formula, space group, method, V/N [Å^3/atom]
Ta2ReS5Se, Cm, r2SCAN+D3(BJ), 19.0